Computed values

When YOsAl (Imma) is calculated with DFT (r2SCAN), the ΔHf is -0.51 eV per atom.